Computed values

Within r²SCAN+rVV10, the (100) face of tetragonal Sn$_2$Mg$_2$Ba (space group P4/nmm) (t$_{film}$ = 4.9 Å) is found to have an electron work function of 3.22 eV. Within DFT-r2SCAN, MnReAu2Ga4 (space group C2/m) is found to have an electronic DOS in a window of about ±0.4 eV centered on the Fermi energy of 0.323 states/eV per atom, a near-E$_F$ spin polarization of -0.91 % and a largest on-site spin moment of 3.624 μ_B. Within DFT-r2SCAN, a neutral Al vacancy (site 2 of 4) in Hf3NbAl8 (space group R3m) (48-atom cell) is found to have an average outward displacement of the defect's nearest neighbors of -0.154 Å and a greatest distance moved by any host atom of 0.177 Å. A neutral H interstitial in NaAg2AlF6 (space group R-3) (30-atom cell) was studied in DFT-r2SCAN, where its total spin moment per cell equals 1 μ_B and its largest on-site spin moment equals 0.239 μ_B. The (110) surface of Ca2LaRh (space group Cmcm) (7.5 Å film) was studied in r²SCAN+SOC, where its electron work function equals 2.80 eV. monoclinic ordered Sn$_{0.5}$Si$_{0.5}$Pb$_2$ (space group Cm) was studied in DFT-r2SCAN, where its calculated electronic band gap equals 0.00 eV. Within DFT-PBEsol, the (110) face of tetragonal TaCrC$_2$ (space group P4/mmm) (t$_{film}$ = 8.6 Å) (remark: doubtful) is found to have a total magnetic moment per atom of 0.39 μB per atom. Te-site As (4-fold site) in monoclinic InAuTe$_2$ (space group P2$_1$) (1 out of 16) was studied in DFT-PBEsol, where its calculated gap between the highest occupied and lowest unoccupied levels equals 0.000 eV. Within DFT (LDA), Cd8S7Se (space group Pmm2) is found to have a calculated width of the largest electronic gap close to E$_F$ of 0.643 eV and a calculated gap between the highest occupied and lowest unoccupied levels of 0.643 eV. The (010) face of α-OsP$_4$ (space group P2$_1$/c) (t$_{film}$ = 14.0 Å) was studied in DFT-PBEsol, where its surface energy σ equals 1.71 J/m2. A neutral N vacancy (site 1 of 4) in Sc3InN4 (space group Cmmm) (32-atom cell, from the pure elements) was studied in DFT-PBEsol, where its defect formation energy equals 2.32 eV. The (110) face of cubic GaCu$_2$Mn (space group Fm$\bar{3}$m) (t$_{film}$ = 4.1 Å) was studied in DFT-PBEsol, where its total magnetic moment per atom equals 1.05 μB per atom. Within vdW-DF, a neutral vacant Ca site in orthorhombic HfCaO$_3$ (space group Imma) (supercell of 30 atoms) is found to have a calculated width of the largest electronic gap close to E$_F$ of 4.176 eV and a calculated gap between the highest occupied and lowest unoccupied levels of 0.000 eV. The (0001) face of rhombohedral CoMgO$_3$ (space group R$\bar{3}$) (t$_{film}$ = 13.5 Å) was studied in r²SCAN+rVV10, where its largest on-site spin moment equals 0.748 μ_B. Sb2OS2 (space group Cmc21) was studied in DFT-r2SCAN, where its directional harmonic mean hole mass ⟨1/m$_h$*⟩⁻¹ equals 0.390 m_e and its median photon energy of the optical transitions equals 3.888 eV. Within r²SCAN+SOC, Mg substituting for Au in AuIn2 (space group Fm-3m) (1 in 8) is found to have an electronic DOS in a window of about ±0.4 eV centered on the Fermi energy of 0.329 states/eV per atom.